Calculated properties

Formula, Symmetry, Case, Functional, Remark, Result
"cerium-doped ZrO₂ in the polar Pca2_1 phase, Ce on 12.5% of cation sites", -, "stress-free, one SQS (Zr₂₈Ce₄O₆₄), homogeneous switching, polar layers become spacers and spacers become polar", r2SCAN+rVV10, -, average volume per cation in the transition-state structure 34.86 Å^3; calculated energy gap (at the transition state) 2.47 eV
clean Si(001)-2×1, -, "band of the Si-Si stretch of SiH2 bonded to Cl and Si (mixed with the motion of the slab's own bonds; one mode per cell) at the reacting site after the step SiH3Cl(g) → SiH2Cl* + H* (at the two atoms of one dimer (bare Si and bare Si)), 2.4 nm² cell", GGA-PBEsol, the product may have lower forms, harmonic vibrational wavenumber ν̃ 446 cm-1
"gallium zinc oxide (amorphous, 1 Ga per 1 Zn)", -, "Zn atom (with a share of the trapped electrons; neighbours O at 1.99, 2.02 and 2.29 Å; nearest metal Ga at 2.51 Å; 1.57 Å from the defect) at an O vacancy (charge 0; the missing O was bonded to 2 Ga and 1 Zn; nearest metals Zn at 1.6 Å, Ga at 1.6 Å, Ga at 2.7 Å, Zn at 3.7 Å and Ga at 3.7 Å)", HSE06 on r2SCAN geometries, such values missed their lab check; a learned potential made the glass, ⁶⁷Zn quadrupolar coupling constant C_Q 20.5 MHz; EFG asymmetry parameter η 0.64
Al(C₂H₅)₃* → Al(C₂H₅)₂* + C₂H₅* on Al-terminated θ-CuAl₂(001), -, -, RPBE//rev-vdW-DF2, this method puts whole depositions too far uphill, reaction energy for separately adsorbed reactants and products -0.29 eV
alpha-quartz SiO₂, No. 154, "boron interstitial defect (Bᵢ), ground-state structure at each charge state q", r²SCAN, a doubtful state; not checked against measurements, "E(3+/+) - E_VBM 1.75 eV; pressure dependence of the (+3/+1) level above EV, d(ET − EV)/dP 81 meV/GPa; pressure derivative of the (+3/+1) level depth below the conduction-band minimum 12 meV/GPa"
"(La, Ti)-codoped ZrO₂ in the antipolar Pbca structure (6.25% and 3.12% cation substitution, respectively, with compensating vacancies at 1.56% of O sites)", -, "no applied stress, one SQS realization with cell contents Zr₂₉La₂TiO₆₃", HSE06 on r2SCAN+rVV10 geometries, not checked against measurements, total energy relative to the ferroelectric orthorhombic phase (Pca21) -2.5 meV per formula unit
Al(CH₃)₂* fragmentation step giving Al(CH₃)* + CH₃* on an Mo(111) slab, -, -, RPBE//rev-vdW-DF2, this method puts whole depositions too far uphill, reaction energy for separately adsorbed reactants and products 0.02 eV
Cl-covered Re(0001) (1.0 Cl atoms per nm² on the terrace), -, "etch step *ReCl3 + *Cl → ReCl4(g) (the Re is an adatom, and takes Cl from the terrace), in-plane supercell area: 1.05 nm2", RPBE//r2SCAN+rVV10, not checked against measurements; the open-shell product is less sure, net reaction energy after product desorption 3.69 eV; desorption energy of the product molecule 3.01 eV